Computed values

low quartz (SiO2), C-Zr pair (C(Si)–Zr(Si)), charge -1, spin 1/2, about C1 symmetry, nucleus: O with 1 C at 1.38 Å and 1 Si at 1.63 Å, 1.38 Å from the atom with the most spin by DD-PBE0 on HSE06 geometries (remark: a lower, rearranged state exists) → isotropic ¹⁷O hyperfine coupling a -17.3 MHz, axial ¹⁷O hyperfine coupling b (A∥ = a + 2b) -17.5 MHz, quadrupole coupling eQVzz/h of ¹⁷O -8.56 MHz, net spin on the atom (in its Voronoi cell) 0.090 electrons
[Cu(C6H5O3)(H2O)] (solvent: water), distorted T-shaped, singlet, ligand bound by 1 carbonyl O and 1 phenolic O; ligand, in any protonation state: maltolate by B3LYP-D4/C-PCM with no outer waters → O-H bond length of the most positive H 0.972 Å, zero-point energy 329.1 kJ/mol, coordination number of Cu 3
HfO2 (amorphous, 6.7 surface F per nm²), surface Hf atom (bonded to 3 O and 3 F, and to N of the adsorbate; 2.6 Å below the adsorbate-free surface's top heavy atom) beside intact adsorbed HfCp(NMe2)3, adsorption density 0.84 nm⁻² by r²SCAN on r²SCAN+rVV10 geometries (remark: one small patch, and a learned potential made the glass; the surface is metastable, as it has a lower form) → Bader charge of Hf (ground state) 2.68 e, Bader charge of Hf (with the core hole, counting its charge) 2.81 e
Mo(NH2)(CO)4 adsorbed on Mo/N-terminated β-Mo2N(001) by optB88-vdW//rev-vdW-DF2 (remark: the same calculation in rev-vdW-DF2 missed its lab check; a ligand is bound by another atom than usual) → formation energy (against Mo(s), CH4(g), H2O(g), NH3(g) and H2(g)) 2.91 eV
fourth transition state in the aqueous oxidation of the Cd-Te bond of Cd(OH)(H2O)2-TeH (a cluster model of CdTe) by Br2, 3 further explicit waters, etchant at 1 mol/L, multistep oxidation; at this point: Cd-Br forms and Cd-Te breaks by B3LYP-D4/C-PCM (remark: the vibrations don't confirm a saddle) → Cd-Te distance (bond to the leaving group) 3.677 Å, magnitude of the imaginary frequency 2 cm-1, Cd-Br distance (forming bond) 2.718 Å, angle between the forming bond and the bond to the leaving group 53 degrees
Al1 Ir1 (Pm-3m), vacancy-mediated migration of Sn, starting from Sn_Ir + V_Ir, lowest-energy pair with Sn moved to the Al site by RPBE on r²SCAN geometries (remark: not checked against measurements; a lower resting form in this method isn't counted; activation energies built on it missed their lab check) → migration barrier (in all three dimensions) 3.65 eV, top of the highest hop in which the guest moves (above the lowest guest-vacancy pair) 3.65 eV
fourth first-order saddle point for rupture of the W-O bond of the WO2(OH)-OWO2OH cluster (a model of WO3) by H3PO4 in aqueous solution, 4 further explicit waters, etchant at 1 mol/L, a path on which the metal first binds the new group; at this point: W-O breaks by B3LYP-D4/C-PCM → W-O distance (bond to the leaving group) 3.040 Å, magnitude of the imaginary frequency 51 cm-1
gas-phase ligand exchange between NbBr5 and SiCl4 to form NbBr4Cl and SiBrCl3 by ωB97X-D3(BJ) → Nb-Br distance (reacting bond in the first reactant) 2.45 Å, Nb-Br Mayer bond order (reacting bond in the first reactant) 1.16, Hirshfeld charge on the Nb in the first reactant 0.61 e, Si-Cl distance (reacting bond in the second reactant) 2.02 Å, Si-Cl Mayer bond order (reacting bond in the second reactant) 1.25, Hirshfeld charge on the Si in the second reactant 0.34 e
ruthenium (P63/mmc, no. 194), interstitial H paired with F sitting off-centre in the Ru vacancy, 96-site supercell, 3.98 Å apart, sharing 1 host neighbour, F beside 3 Ru, H beside 6 Ru by PBEsol on rescaled r²SCAN geometries (remark: not checked against measurements; may include binding to the vacancy beside F; the interaction reaches far, so further shells and periodic images may matter) → binding energy (positive if they attract) -0.082 eV
TiCp(NMe2)3 adsorbed on bare C54-TiSi2(001), 0.64 intact molecules per nm² by r²SCAN+rVV10 (remark: partly dissociated, with a bond stretched by over 18%; the thin slab distorts; the surface is metastable, as it has a lower form; at best metastable, as a reacted form is lower in r2SCAN+rVV10; a bond of the surface opens) → deformation energy of the surface 2.19 eV, deformation energy of the adsorbate 4.18 eV, interaction energy of the deformed adsorbate and surface -8.10 eV, nonlocal dispersion term of the adsorption energy -1.02 eV
single Zr-for-Ni substitution 4.3 Å under the terminating Al plane of NiAl(100) by RPBE on rescaled rev-vdW-DF2 geometries (remark: the same calculation in rev-vdW-DF2 missed its lab check on pure metals; the clean slab may be magnetic) → substitution energy (Zr taken from solid Zr, Ni returned to ferromagnetic solid Ni) 2.52 eV
Si(001)(2×1)-H, band of the bend of SiH bonded to two Si and Sn (the lower in wavenumber of 2 such; one mode per cell) at the reacting site after the step H* + H* → H2(g) (at neighbouring atoms of two dimers in one row (Si-H and Sn-H)), 2.4 nm² surface cell by rev-vdW-DF2 (remark: the product may have lower forms) → harmonic wavenumber 555 cm-1